First-principles data

Within HSE06 ΔSCF on r2SCAN geometries, an O atom (of a hydroxyl; neighbours In at 2.20 Å (which has 6 O), In at 2.21 Å (5 O); H at 1.002 Å; 1.0 Å from the defect) at interstitial H (charge +1; as a hydroxyl; nearest metals In at 2.4 Å, In at 2.6 Å, Ga at 3.0 Å, In at 3.1 Å and In at 3.3 Å) in amorphous oxide with a metal composition of In:Ga:Zn = 3:2:1 (remark: a learned potential made the glass; without the cell's charged background, about 0.2 eV higher per unit of positive charge) is found to have an O 1s BE shift vs. mean O BE of the defect-free film of 0.92 eV.
Within HSE06 ΔSCF on r2SCAN geometries, an O atom (neighbours Ga at 1.81 Å (which has 4 O), Ga at 1.90 Å (5 O), In at 2.08 Å (5 O)) in a-InGaO (In:Ga = 1:2) (defect-free, quenched sample 8) (remark: not checked against measurements; a learned potential made the glass) is found to have an O 1s BE shift vs. mean O BE of the defect-free film of -0.20 eV.
Within r2SCAN ΔSCF, an O atom (neighbours In at 2.10 Å (which has 5 O), In at 2.14 Å (5 O), In at 2.20 Å (5 O), In at 2.55 Å (7 O)) in amorphous In-Zn oxide (In:Zn = 5:1) (defect-free, quenched sample 3) (remark: not checked against measurements; a learned potential made the glass) is found to have an O 1s BE shift vs. mean O BE of the defect-free film of 0.11 eV.
An O atom (neighbours Zn at 2.05 Å (which has 4 O), In at 2.10 Å (4 O), In at 2.15 Å (6 O), In at 2.17 Å (4 O); 2.68 Å from the defect) at an O vacancy with one H 2.2 Å away (charge -1; as H on metal; the missing O was bonded to 3 In and 1 Ga; the metals nearest to the vacant site are Ga at 1.6 Å, In at 2.2 Å, In at 2.5 Å, In at 2.5 Å and Ga at 3.4 Å) in amorphous oxide with a metal composition of In:Ga:Zn = 2:1:2 was studied in LAK ΔSCF on r2SCAN geometries (remark: not checked against measurements; a learned potential made the glass; it may ionize in a larger cell; metals trap two of the electrons, and in HSE06 such forms are almost never as stable as charge +1; without the cell's charged background, about 0.2 eV higher per unit of positive charge), where its O 1s BE shift vs. mean O BE of the defect-free film equals 0.72 eV.
Within PBEsol ΔSCF on r2SCAN+rVV10 geometries, an O atom (in a molecule with no bond to the surface; bonded to C; accepting 2 H bonds from O) of intact adsorbed 2,2,6,6-tetramethyl-3,5-heptanedione (enol) on α-cristobalite SiO₂(101) surface with 2.4 OSi(CH3)3 and 2.4 OH groups per nm² (coverage 0.61 per nm²) (remark: not checked against measurements; one of several forms of this termination) is found to have a core-level O 1s binding-energy shift (relative to O bonded to C in gaseous Hthd) of -0.03 eV.
Within PBEsol ΔSCF on HSE06 geometries, an O atom (bonded to 2 Si at 1.73 to 1.77 Å and 1 Al at 1.81 Å; 3.3 Å from the defect's centre; 1.4 Å into the amorphous SiO2 from the interface) at an O vacancy with added H (charge +3; 0.6 Å into the amorphous Al2O3 from the interface) in a stack of Al₂O₃ on SiO₂ (both amorphous) (remark: atoms' shifts narrowly missed their lab check; one small model of the interface; includes a wider rearrangement of the stack; atoms move off their sites; the passivant doesn't stay bonded at the defect; includes this model's interface dipole) is found to have an O 1s binding energy shift relative to the average inside the defect-free amorphous Al₂O₃ of 3.95 eV, an O 1s initial-state shift with respect to the average binding energy in the interior of the amorphous Al₂O₃ without the defect of 3.65 eV and an O 1s final-state shift, referenced to the mean peak position in the interior of the pristine amorphous Al₂O₃ of 0.30 eV.
An O atom (neighbours Ga at 1.78 Å (which has 3 O), Zn at 1.94 Å (4 O), Zn at 2.05 Å (4 O); 2.56 Å from the defect) at an O vacancy (charge +2; the missing O was bonded to 1 Ga and 2 Zn; nearest metals Zn at 2.1 Å, Zn at 2.1 Å, Ga at 2.5 Å, Zn at 2.9 Å and Zn at 3.3 Å) in a-GaZnO (Ga:Zn = 1:2) was studied in HSE06 ΔSCF on r2SCAN geometries (remark: not checked against measurements; a learned potential made the glass; includes a lasting rearrangement of the glass; without the cell's charged background, about 0.2 eV higher per unit of positive charge), where its O 1s BE shift vs. mean O BE of the defect-free film equals 0.72 eV.
An O atom (bonded to C, and to Zr of the surface) of intact adsorbed CF3COOH on bare m-ZrO₂(1̄11) surface (coverage 0.75 per nm²) was studied in HSE06 ΔSCF on r2SCAN+rVV10 geometries (remark: not checked against measurements; at best metastable, as a reacted form is lower; a bond of the surface opens), where its O 1s binding energy shift relative to O bonded to C in gas-phase CF₃COOH equals -3.05 eV.